Relaxed structures from a DFT study of these cases:
- a regular Si-Si bond with added H and NH2 near the interface of nitrided SiO2 on Si(001)
- a regular Si-Si bond near the interface of nitrided SiO2 on Si(001)

They can include metastable forms and reference structures, such as a clean host or a free molecule. Learned potentials proposed many of the starting structures, and made any amorphous part.

A periodic cell (H8N10O79Si169, charge +1, net moment 1 μB), relaxed in r2SCAN:
266
Lattice="12.1738 0 0 0 12.1738 0 0.1774 0.0424 29.7856" pbc="T T T"
O 0.75 5.767 0.121
O 4.86 9.845 0.165
O 7.221 2.586 0.301
Si 10.7 11.713 0.335
Si 1.614 0.28 0.367
Si 4.04 5.377 0.54
Si 8.769 3.042 0.551
O 1.294 3.411 0.642
Si 10.773 7.875 0.594
Si 6.359 10.361 0.603
Si 5.786 1.907 0.658
Si 8.493 6.989 0.729
Si 3.415 9.274 0.718
Si 0.081 6.332 1.549
Si 9.797 1.253 1.728
Si 1.417 2.203 1.739
Si 10.949 9.867 1.807
Si 4.859 3.658 1.891
Si 8.618 4.956 1.88
Si 3.763 7.283 1.863
Si 7.352 8.64 1.895
Si 6.108 0.031 1.996
Si 2.421 10.93 1.965
Si 11.65 1.832 3.091
Si 10.569 5.429 3.079
Si 1.847 6.744 3.111
Si 8.034 0.607 3.206
Si 3.087 2.96 3.24
Si 6.744 4.313 3.185
Si 5.563 7.909 3.23
Si 9.17 9.276 3.235
Si 0.601 10.29 3.24
Si 4.246 11.632 3.291
Si 9.862 7.316 4.428
Si 0.043 0.015 4.518
Si 7.386 2.465 4.518
Si 11.064 3.637 4.51
Si 2.438 4.873 4.473
Si 6.155 6.095 4.585
Si 1.259 8.492 4.574
Si 4.905 9.749 4.556
Si 8.587 11.018 4.646
Si 3.708 1.236 4.676
Si 8.036 6.708 5.849
Si 1.844 0.609 5.938
Si 5.584 1.848 5.93
Si 9.216 3.067 5.873
Si 0.671 4.264 5.898
Si 4.278 5.478 5.866
Si 11.605 7.905 5.9
Si 3.094 9.121 5.911
Si 6.734 10.366 5.921
Si 10.438 11.6 5.945
Si 8.61 4.895 7.243
Si 7.387 8.519 7.233
Si 6.154 0.01 7.283
Si 9.815 1.256 7.266
Si 1.271 2.455 7.277
Si 4.925 3.676 7.253
Si 0.048 6.088 7.254
Si 3.702 7.292 7.261
Si 11.027 9.739 7.268
Si 2.48 10.944 7.265
Si 7.998 0.611 8.614
Si 11.627 1.855 8.638
Si 3.107 3.054 8.624
Si 6.76 4.296 8.595
Si 10.415 5.499 8.629
Si 1.869 6.696 8.617
Si 5.554 7.905 8.596
Si 9.193 9.13 8.616
Si 0.677 10.326 8.635
Si 4.315 11.562 8.609
Si 7.382 2.452 9.933
Si 3.709 1.21 9.956
Si 11.036 3.688 9.986
Si 2.502 4.89 9.985
Si 6.155 6.103 9.987
Si 9.796 7.315 10.001
Si 1.272 8.502 10.006
Si 4.926 9.73 9.962
Si 8.589 10.952 9.972
Si 0.073 12.173 9.958
Si 1.901 0.579 11.324
Si 5.553 1.832 11.266
Si 9.198 3.08 11.301
Si 3.107 9.111 11.347
Si 6.751 10.344 11.318
Si 10.435 11.541 11.308
Si 0.692 4.263 11.354
Si 4.311 5.545 11.352
Si 7.972 6.694 11.366
Si 11.615 7.916 11.378
Si 9.85 1.238 12.586
Si 4.957 3.67 12.592
Si 6.124 12.189 12.639
Si 1.343 2.412 12.673
Si 8.576 4.848 12.728
Si 12.245 6.077 12.722
Si 7.335 8.524 12.704
Si 11.009 9.756 12.741
Si 2.458 10.916 12.703
Si 3.719 7.354 12.793
Si 8.019 0.657 13.881
Si 11.686 1.72 13.975
Si 3.214 3.029 13.984
Si 6.692 4.275 14.035
Si 9.153 9.133 14.047
Si 4.293 11.539 14.008
Si 10.425 5.431 14.082
Si 1.853 6.719 14.125
Si 0.659 10.303 14.146
Si 5.565 7.982 14.172
Si 3.749 1.193 15.349
Si 7.27 2.378 15.289
Si 11.38 3.613 15.284
Si 2.705 4.875 15.321
Si 8.469 11.046 15.279
Si 9.798 7.282 15.376
Si 6.195 6.078 15.473
Si 4.947 9.873 15.539
Si 12.229 12.146 15.504
Si 1.197 8.491 15.589
H 8.836 4.921 16.307
Si 5.712 1.254 16.63
Si 1.103 3.912 16.622
Si 10.194 11.751 16.623
Si 1.875 0.895 16.724
H 10.408 1.913 16.738
N 10.386 2.962 16.741
Si 8.672 3.51 16.726
Si 7.937 6.979 16.736
Si 6.589 11.2 16.706
Si 4.26 5.854 16.751
Si 3.183 8.891 16.805
Si 11.389 8.051 16.879
H 10.828 9.436 16.87
O 3.725 7.367 17.044
O 7.274 8.504 17.026
O 1.43 2.408 17.23
H 10.819 3.261 17.619
O 0.672 4.846 17.89
H 5.559 1.861 17.98
O 2.296 12.151 18.014
O 4.264 5.182 18.245
O 8.366 3.573 18.304
N 9.948 11.223 18.263
N 2.995 9.499 18.439
O 0.397 10.442 18.416
N 7.163 10.799 18.367
Si 7.019 9.086 18.538
Si 1.937 10.791 18.832
Si 8.323 6.625 19.048
O 5.534 8.708 19.008
Si 8.46 11.676 19.082
O 8.213 1.136 19.192
Si 11.131 7.432 19.244
Si 11.191 10.516 19.265
Si 0.788 5.178 19.479
O 8.06 8.222 19.455
O 7.087 5.724 19.567
Si 4.043 8.741 19.61
Si 8.151 2.704 19.653
Si 3.763 5.605 19.743
N 9.889 6.166 19.658
O 0.369 6.736 19.693
O 3.634 7.207 19.94
O 2.293 4.95 20.008
N 10.936 8.967 20.087
O 6.704 3.168 20.232
O 11.806 4.277 20.184
O 1.955 11.035 20.425
O 11.306 11.674 20.411
O 8.714 11.203 20.613
Si 6.45 4.724 20.672
Si 10.315 4.762 20.684
N 9.321 3.277 20.808
O 4.859 4.982 20.76
O 4.041 9.63 20.967
Si 10.052 11.662 21.445
Si 2.912 10.578 21.652
Si 10.708 8.975 21.829
O 7.318 5.072 21.995
O 9.816 0.887 22.117
O 10.51 5.316 22.209
Si 9.291 2.387 22.341
O 9.41 8.139 22.295
O 3.472 11.942 22.303
O 10.427 10.465 22.433
O 12.029 8.463 22.61
O 2.16 9.695 22.761
O 5.84 0.502 23.099
O 7.831 2.245 23.056
O 10.38 3.005 23.338
Si 10.989 4.485 23.525
O 5.426 5.54 23.516
Si 7.021 5.679 23.462
Si 4.299 0.313 23.569
O 0.421 4.428 23.6
O 7.397 7.242 23.632
Si 0.947 9.1 23.631
Si 8.725 8.169 23.78
Si 6.972 1.23 24.009
O 2.878 5.241 24.024
O 3.843 1.767 24.16
O 8.388 9.668 24.313
O 7.926 0.089 24.585
O 7.77 4.785 24.583
O 1.428 7.906 24.604
O 0.369 10.278 24.559
Si 1.554 4.63 24.725
Si 4.343 5.431 24.677
H 9.645 7.541 24.72
O 4.143 11.382 24.742
O 10.359 5.052 24.892
O 10.296 11.46 25.083
Si 8.741 11.009 25.166
O 6.171 1.958 25.253
Si 4.61 2.453 25.448
O 4.637 4.074 25.512
O 4.483 6.784 25.547
O 1.859 3.281 25.553
Si 8.981 4.644 25.657
Si 11.668 10.923 25.741
O 1.058 5.64 25.862
O 5.355 9.379 25.899
Si 0.886 7.217 25.968
Si 4.348 10.639 26.147
O 9.072 3.141 26.25
O 11.49 7.45 26.228
Si 5.257 7.858 26.487
O 0.368 12.055 26.488
O 2.966 9.987 26.713
O 8.372 10.764 26.715
O 6.736 7.34 26.801
N 3.757 2.031 26.902
O 8.743 5.657 26.871
O 11.256 9.889 26.905
Si 2.278 2.925 27.08
O 1.7 7.753 27.241
O 4.846 11.736 27.248
O 9.206 8.206 27.271
Si 10.805 8.412 27.326
O 10.795 1.472 27.475
Si 8.147 7.009 27.496
Si 9.399 2.261 27.582
Si 2.858 8.729 27.741
Si 12.244 0.837 27.765
H 7.265 1.349 27.791
O 1.145 2.021 27.755
O 4.298 7.965 27.793
N 8.231 1.05 27.85
Si 4.204 0.833 28.047
O 2.337 4.245 28.043
Si 8.44 11.552 28.127
O 9.544 3.309 28.829
O 11.35 8.097 28.799
O 9.857 11.322 28.905
O 2.946 0.396 28.971
O 5.346 1.47 29.003
O 7.287 10.855 29.022
O 7.925 6.787 29.067
H 5.127 5.614 29.165
O 2.544 9.188 29.245
N 0.212 0.094 29.345
Si 2.095 4.698 29.598

A periodic cell (H8N10O79Si169, charge +2), relaxed in r2SCAN:
266
Lattice="12.1738 0 0 0 12.1738 0 0.1774 0.0424 29.7856" pbc="T T T"
O 0.75 5.772 0.123
O 4.859 9.846 0.168
O 7.218 2.585 0.306
Si 10.696 11.715 0.336
Si 1.61 0.281 0.367
Si 4.04 5.379 0.539
Si 8.767 3.045 0.552
O 1.293 3.418 0.648
Si 10.77 7.877 0.597
Si 6.356 10.364 0.604
Si 5.783 1.907 0.658
Si 8.49 6.992 0.733
Si 3.413 9.276 0.719
Si 0.08 6.335 1.549
Si 9.795 1.255 1.729
Si 1.416 2.205 1.738
Si 10.946 9.869 1.809
Si 4.857 3.659 1.889
Si 8.617 4.957 1.882
Si 3.763 7.284 1.863
Si 7.351 8.644 1.898
Si 6.105 0.032 1.998
Si 2.419 10.931 1.966
Si 11.649 1.831 3.09
Si 10.569 5.428 3.078
Si 1.847 6.743 3.11
Si 8.032 0.606 3.205
Si 3.087 2.96 3.239
Si 6.742 4.312 3.183
Si 5.563 7.908 3.23
Si 9.17 9.275 3.237
Si 0.6 10.289 3.24
Si 4.244 11.631 3.292
Si 9.862 7.314 4.426
Si 0.042 0.015 4.516
Si 7.386 2.464 4.516
Si 11.065 3.636 4.509
Si 2.438 4.872 4.471
Si 6.155 6.094 4.584
Si 1.259 8.49 4.573
Si 4.904 9.748 4.555
Si 8.586 11.018 4.646
Si 3.707 1.236 4.675
Si 8.036 6.704 5.847
Si 1.843 0.607 5.935
Si 5.584 1.845 5.927
Si 9.216 3.064 5.869
Si 0.673 4.26 5.897
Si 4.279 5.476 5.863
Si 11.606 7.901 5.898
Si 3.094 9.117 5.91
Si 6.734 10.363 5.919
Si 10.438 11.598 5.942
Si 4.926 3.673 7.249
Si 8.61 4.889 7.239
Si 7.386 8.515 7.228
Si 9.816 1.253 7.263
Si 1.275 2.451 7.278
Si 0.049 6.084 7.251
Si 3.703 7.287 7.26
Si 11.027 9.735 7.263
Si 2.481 10.942 7.261
Si 6.155 12.182 7.28
Si 7.999 0.61 8.609
Si 11.628 1.85 8.633
Si 3.114 3.048 8.624
Si 6.76 4.288 8.59
Si 10.417 5.492 8.623
Si 1.871 6.687 8.616
Si 5.556 7.9 8.594
Si 9.192 9.125 8.61
Si 0.679 10.319 8.628
Si 4.316 11.559 8.603
Si 7.385 2.448 9.932
Si 0.078 12.168 9.949
Si 3.724 1.205 9.958
Si 11.039 3.683 9.982
Si 2.503 4.88 9.987
Si 6.152 6.093 9.981
Si 9.795 7.307 9.992
Si 1.276 8.496 9.999
Si 4.925 9.729 9.956
Si 8.587 10.946 9.963
Si 1.907 0.575 11.311
Si 5.567 1.823 11.278
Si 9.2 3.08 11.297
Si 3.111 9.101 11.342
Si 6.75 10.345 11.312
Si 10.435 11.535 11.291
Si 0.691 4.249 11.354
Si 4.314 5.534 11.352
Si 7.973 6.679 11.355
Si 11.617 7.903 11.364
Si 9.857 1.23 12.57
Si 4.962 3.662 12.597
Si 1.353 2.397 12.673
Si 8.577 4.845 12.731
Si 12.246 6.069 12.717
Si 7.314 8.507 12.677
Si 11.01 9.747 12.719
Si 2.475 10.917 12.687
Si 6.141 12.178 12.66
Si 3.722 7.347 12.79
Si 8.052 0.659 13.898
Si 11.681 1.708 13.961
Si 3.218 3.022 13.986
Si 6.696 4.271 14.04
Si 9.137 9.117 13.997
Si 4.296 11.534 14.016
Si 10.432 5.425 14.083
Si 1.855 6.703 14.116
Si 0.665 10.307 14.11
Si 5.565 7.973 14.172
Si 7.261 2.37 15.296
Si 11.39 3.598 15.274
Si 2.708 4.865 15.323
Si 8.439 11.002 15.272
Si 3.741 1.187 15.355
Si 9.778 7.29 15.364
Si 6.199 6.073 15.478
Si 4.946 9.863 15.542
Si 12.231 12.132 15.502
Si 1.223 8.506 15.563
H 8.888 4.886 16.283
Si 5.703 1.248 16.637
Si 1.104 3.902 16.619
H 10.894 9.588 16.593
Si 10.326 11.173 16.59
Si 1.874 0.884 16.739
H 10.472 1.874 16.703
N 10.395 2.892 16.734
Si 8.683 3.487 16.723
Si 7.933 6.982 16.747
Si 6.573 11.195 16.714
Si 4.262 5.848 16.753
Si 11.412 8.053 16.831
Si 3.192 8.886 16.816
O 3.715 7.357 17.042
O 7.284 8.514 17.031
O 1.414 2.396 17.234
H 10.827 3.182 17.615
O 0.656 4.851 17.87
H 5.568 1.85 17.991
O 2.281 12.138 18.027
O 4.273 5.178 18.244
O 8.405 3.603 18.303
N 9.972 11.195 18.271
N 2.991 9.488 18.446
O 0.384 10.422 18.433
N 7.178 10.809 18.363
Si 7.023 9.096 18.544
Si 1.935 10.776 18.847
O 5.533 8.729 18.999
O 8.264 1.155 19.137
Si 8.319 6.635 19.059
Si 8.474 11.689 19.071
Si 11.114 7.474 19.271
Si 11.209 10.536 19.329
Si 0.785 5.203 19.456
O 8.062 8.233 19.462
Si 8.177 2.719 19.644
O 7.091 5.727 19.577
O 0.37 6.773 19.628
Si 4.048 8.743 19.622
Si 3.772 5.603 19.742
N 9.894 6.197 19.661
O 3.658 7.205 19.944
O 2.287 4.974 19.986
N 10.933 8.99 20.123
O 6.721 3.165 20.211
O 11.808 4.313 20.176
O 1.94 11.014 20.437
O 11.306 11.716 20.436
O 8.723 11.237 20.605
Si 6.454 4.716 20.677
Si 10.32 4.781 20.693
N 9.328 3.296 20.81
O 4.86 4.963 20.754
O 4.043 9.637 20.971
Si 10.043 11.692 21.469
Si 2.909 10.576 21.669
Si 10.695 8.99 21.872
O 7.315 5.064 22
O 9.803 0.917 22.129
O 10.513 5.337 22.212
O 9.398 8.151 22.316
O 3.464 11.947 22.304
Si 9.273 2.415 22.357
O 10.412 10.489 22.447
O 12.023 8.479 22.629
O 2.164 9.684 22.77
O 5.832 0.505 23.102
O 7.809 2.263 23.053
O 10.361 3.034 23.349
Si 10.985 4.508 23.537
O 5.415 5.531 23.511
Si 7.008 5.679 23.467
Si 4.291 0.318 23.575
O 0.414 4.437 23.604
O 7.374 7.247 23.622
Si 0.95 9.106 23.652
Si 8.696 8.175 23.799
Si 6.962 1.238 24.012
O 2.868 5.248 24.03
O 3.837 1.772 24.162
O 8.371 9.68 24.315
O 7.932 0.104 24.575
O 7.766 4.797 24.588
O 1.423 7.908 24.619
O 0.371 10.293 24.565
Si 1.547 4.634 24.734
Si 4.335 5.433 24.68
H 9.609 7.543 24.742
O 4.13 11.382 24.741
O 10.35 5.079 24.898
O 10.292 11.46 25.084
Si 8.734 11.02 25.169
O 6.163 1.962 25.257
Si 4.602 2.457 25.453
O 4.629 4.078 25.516
O 4.486 6.788 25.543
O 1.852 3.283 25.556
Si 8.976 4.658 25.666
Si 11.665 10.932 25.749
O 1.045 5.64 25.869
O 5.348 9.383 25.897
Si 0.876 7.217 25.981
Si 4.338 10.64 26.148
O 11.481 7.458 26.232
O 9.074 3.153 26.25
Si 5.252 7.863 26.488
O 0.364 12.065 26.491
O 2.957 9.986 26.713
O 8.362 10.776 26.716
O 6.734 7.351 26.801
N 3.75 2.033 26.906
O 8.736 5.667 26.881
O 11.254 9.896 26.91
Si 2.273 2.928 27.085
O 4.839 11.738 27.246
O 1.692 7.751 27.253
O 9.2 8.217 27.281
Si 10.799 8.42 27.332
O 10.791 1.478 27.478
Si 8.14 7.019 27.504
Si 9.396 2.27 27.583
Si 2.852 8.73 27.745
Si 12.239 0.844 27.771
N 8.226 1.06 27.849
H 7.261 1.36 27.789
O 1.141 2.029 27.766
O 4.292 7.966 27.793
Si 4.199 0.834 28.049
O 2.335 4.251 28.044
Si 8.434 11.562 28.13
O 9.541 3.316 28.832
O 11.348 8.103 28.804
O 9.852 11.328 28.906
O 2.942 0.395 28.973
O 5.342 1.47 29.005
O 7.283 10.864 29.025
O 7.915 6.796 29.074
H 5.13 5.618 29.167
O 2.541 9.191 29.249
N 0.207 0.097 29.348
Si 2.094 4.702 29.599

A periodic cell (H8N10O79Si169), relaxed in r2SCAN:
266
Lattice="12.1738 0 0 0 12.1738 0 0.1774 0.0424 29.7856" pbc="T T T"
O 0.753 5.769 0.123
O 4.865 9.853 0.163
O 7.226 2.591 0.298
Si 10.706 11.72 0.336
Si 1.62 0.285 0.368
Si 4.043 5.382 0.542
Si 8.775 3.048 0.551
O 1.299 3.412 0.637
Si 10.781 7.883 0.596
Si 6.364 10.369 0.603
Si 5.792 1.913 0.658
Si 8.502 6.992 0.727
Si 3.42 9.28 0.716
Si 0.085 6.337 1.552
Si 9.802 1.26 1.729
Si 1.422 2.208 1.74
Si 10.952 9.875 1.809
Si 4.865 3.663 1.892
Si 8.624 4.961 1.882
Si 3.767 7.289 1.864
Si 7.357 8.645 1.89
Si 6.113 0.037 1.996
Si 2.426 10.934 1.965
Si 11.655 1.839 3.093
Si 10.573 5.435 3.083
Si 1.851 6.75 3.113
Si 8.038 0.614 3.208
Si 3.092 2.967 3.241
Si 6.748 4.32 3.188
Si 5.568 7.915 3.23
Si 9.172 9.282 3.236
Si 0.605 10.297 3.242
Si 4.25 11.638 3.292
Si 9.864 7.323 4.432
Si 0.046 0.022 4.52
Si 7.391 2.472 4.521
Si 11.068 3.644 4.513
Si 2.441 4.879 4.476
Si 6.159 6.102 4.588
Si 1.261 8.499 4.576
Si 4.909 9.755 4.558
Si 8.589 11.024 4.649
Si 3.711 1.243 4.677
Si 1.847 0.618 5.94
Si 5.587 1.853 5.932
Si 9.22 3.074 5.878
Si 0.674 4.271 5.902
Si 4.282 5.485 5.869
Si 8.038 6.715 5.855
Si 11.608 7.912 5.905
Si 3.097 9.128 5.913
Si 6.736 10.373 5.926
Si 10.44 11.607 5.947
Si 8.612 4.901 7.248
Si 7.388 8.527 7.239
Si 6.156 0.017 7.289
Si 9.818 1.261 7.271
Si 1.272 2.461 7.283
Si 4.927 3.681 7.256
Si 0.049 6.094 7.259
Si 3.704 7.298 7.264
Si 11.028 9.747 7.272
Si 2.483 10.953 7.267
Si 8.001 0.617 8.619
Si 11.627 1.862 8.646
Si 3.11 3.059 8.628
Si 6.762 4.299 8.599
Si 10.418 5.503 8.636
Si 1.872 6.703 8.621
Si 5.553 7.912 8.602
Si 9.194 9.138 8.623
Si 0.679 10.339 8.637
Si 4.315 11.571 8.614
Si 7.386 2.457 9.938
Si 3.706 1.215 9.966
Si 11.035 3.693 9.998
Si 2.502 4.894 9.989
Si 6.155 6.107 9.989
Si 9.798 7.321 10.007
Si 1.274 8.515 10.002
Si 4.923 9.739 9.97
Si 8.591 10.959 9.981
Si 0.072 12.181 9.968
Si 1.894 0.595 11.339
Si 5.556 1.833 11.268
Si 9.197 3.082 11.315
Si 6.75 10.35 11.324
Si 10.432 11.556 11.321
Si 0.695 4.269 11.361
Si 4.312 5.548 11.355
Si 7.972 6.69 11.369
Si 11.623 7.93 11.375
Si 3.1 9.125 11.355
Si 6.127 0.02 12.648
Si 9.85 1.246 12.61
Si 4.966 3.672 12.593
Si 1.326 2.421 12.697
Si 8.58 4.854 12.741
Si 0.075 6.094 12.714
Si 7.332 8.521 12.7
Si 11.008 9.762 12.743
Si 2.442 10.927 12.718
Si 3.715 7.362 12.789
Si 8.014 0.658 13.901
Si 11.661 1.779 14.017
Si 3.222 3.031 13.98
Si 6.695 4.26 14.047
Si 9.152 9.12 14.041
Si 4.287 11.546 14.01
Si 10.447 5.439 14.073
Si 1.858 6.722 14.126
Si 5.558 7.984 14.167
Si 0.638 10.329 14.171
Si 7.308 2.386 15.322
Si 2.728 4.878 15.314
Si 8.479 11.013 15.263
Si 3.747 1.197 15.355
Si 11.359 3.672 15.359
Si 9.8 7.272 15.366
Si 6.189 6.083 15.465
Si 4.946 9.876 15.534
Si 12.194 12.179 15.514
Si 1.191 8.497 15.586
H 8.573 4.962 16.273
Si 5.724 1.253 16.617
Si 1.12 3.937 16.618
Si 1.858 0.912 16.719
Si 8.734 3.553 16.748
Si 7.939 6.956 16.719
Si 6.597 11.193 16.695
Si 10.127 11.849 16.651
H 9.601 1.061 16.801
N 10.406 3.351 16.77
Si 4.263 5.863 16.754
Si 3.18 8.896 16.799
Si 11.387 8.043 16.875
H 10.821 9.42 16.901
O 3.721 7.374 17.048
O 7.28 8.493 17.014
O 1.442 2.428 17.233
H 10.8 2.697 17.433
O 0.808 4.915 17.886
H 5.555 1.829 17.979
O 2.281 12.16 18.009
O 8.264 3.53 18.292
O 4.258 5.196 18.253
N 9.93 11.208 18.271
N 2.997 9.51 18.434
O 0.393 10.436 18.416
N 7.156 10.788 18.364
Si 7.024 9.073 18.521
Si 1.93 10.799 18.823
Si 8.329 6.612 19.029
O 5.536 8.7 18.999
Si 8.451 11.655 19.097
O 8.186 1.105 19.25
Si 11.136 7.42 19.237
Si 11.176 10.508 19.248
O 8.06 8.207 19.444
Si 0.818 5.188 19.478
Si 8.131 2.687 19.648
O 7.099 5.711 19.566
N 9.893 6.158 19.646
Si 4.047 8.748 19.598
O 0.372 6.739 19.713
Si 3.769 5.617 19.755
O 3.635 7.22 19.948
O 2.308 4.966 20.064
N 10.934 8.957 20.081
O 11.83 4.271 20.155
O 6.702 3.157 20.283
O 1.957 11.045 20.42
O 11.302 11.656 20.409
Si 10.333 4.744 20.642
O 8.708 11.166 20.628
Si 6.461 4.724 20.677
N 9.328 3.266 20.787
O 4.873 5.001 20.77
O 4.048 9.64 20.959
Si 10.049 11.644 21.441
Si 2.916 10.584 21.639
Si 10.715 8.968 21.817
O 7.331 5.087 21.999
O 9.81 0.871 22.115
O 10.528 5.297 22.176
Si 9.303 2.38 22.316
O 9.42 8.131 22.299
O 3.477 11.945 22.303
O 10.436 10.454 22.437
O 12.036 8.46 22.608
O 2.165 9.704 22.756
O 5.849 0.51 23.096
O 7.848 2.249 23.056
O 10.395 2.993 23.319
Si 10.998 4.476 23.493
O 5.434 5.553 23.52
Si 7.029 5.687 23.462
Si 4.308 0.316 23.563
O 0.43 4.422 23.593
Si 0.952 9.105 23.62
O 7.407 7.249 23.65
Si 8.738 8.174 23.781
Si 6.984 1.238 24.001
O 2.884 5.25 24.027
O 3.85 1.768 24.16
O 8.397 9.673 24.314
O 7.927 0.093 24.59
O 7.767 4.789 24.59
O 1.437 7.917 24.602
O 0.375 10.281 24.557
Si 1.558 4.634 24.718
Si 4.35 5.437 24.677
H 9.657 7.555 24.728
O 4.158 11.386 24.74
O 10.363 5.051 24.861
O 10.302 11.47 25.086
O 6.179 1.966 25.247
Si 8.747 11.015 25.163
Si 4.619 2.457 25.443
O 4.641 4.078 25.51
O 1.867 3.288 25.551
Si 8.995 4.651 25.642
O 4.491 6.786 25.555
Si 11.675 10.929 25.736
O 1.057 5.645 25.853
O 5.368 9.382 25.902
Si 0.895 7.223 25.962
Si 4.359 10.643 26.144
O 9.087 3.151 26.248
O 11.501 7.458 26.232
Si 5.27 7.861 26.489
O 0.375 12.061 26.485
O 2.978 9.989 26.709
O 8.38 10.77 26.715
O 6.749 7.343 26.805
N 3.764 2.036 26.9
O 8.77 5.669 26.857
O 11.265 9.898 26.905
Si 2.287 2.931 27.077
O 1.715 7.751 27.236
O 4.853 11.74 27.248
O 9.217 8.216 27.279
Si 10.817 8.421 27.328
O 10.804 1.48 27.477
Si 8.164 7.011 27.492
Si 9.408 2.27 27.579
Si 2.869 8.731 27.738
Si 12.252 0.842 27.764
N 8.239 1.058 27.845
H 7.274 1.357 27.779
O 1.154 2.027 27.752
O 4.311 7.972 27.796
Si 4.21 0.839 28.046
O 2.343 4.251 28.042
Si 8.447 11.56 28.125
O 9.55 3.315 28.829
O 11.364 8.108 28.802
O 9.863 11.33 28.904
O 2.952 0.402 28.97
O 5.351 1.476 29.002
O 7.292 10.867 29.021
O 7.941 6.779 29.062
H 5.127 5.62 29.165
O 2.551 9.192 29.241
N 0.218 0.1 29.344
Si 2.1 4.702 29.599
